First-principles data

Within r2SCAN, Ra3PbO (space group Pm-3m, No. 221) is found to have a magnetic moment of 0.0 μB/atom. CrNiRh (space group Cmcm, No. 63) was studied in r2SCAN, where its magnetic moment equals 0.0 μB/atom. LiFeGe (space group Pmmn, No. 59) was studied in r2SCAN, where its magnetic moment equals 0.9 μB/atom. Within r2SCAN, Y3Ir4Ga4 (space group Immm, No. 71) is found to have a magnetic moment of 0.0 μB/atom. Within r2SCAN+U, Na3Cr4O12 (space group C2, No. 5) is found to have a magnetic moment of 0.0 μB/atom. Within PBE, ZrTa4C5 (space group I4/m, No. 87) is found to have a magnetic moment of 0.0 μB/atom. half-Heusler MnPdTe was studied in r2SCAN+rVV10, where its magnetic moment equals 0.0 μB/atom. Within r2SCAN, Na3GdO3 (space group I4132, No. 214) is found to have a magnetic moment of 0.0 μB/atom. Within r2SCANh, NaCuCd3S4 (space group R3m) is found to have a magnetic moment of 0.0 μB/atom. Nd2Zn4Ga2As7 (space group P-3m1, No. 164) was studied in r2SCAN (remark: 4f moments left out), where its magnetic moment equals 0.0 μB/atom. Within HSE06, cubic double perovskite Rb2NaBiF6 is found to have a magnetic moment of 0.0 μB/atom. Within r2SCAN+rVV10, ZrCl3 (zirconium trichloride) (space group Pmmn, No. 59) is found to have a magnetic moment of 0.0 μB/atom.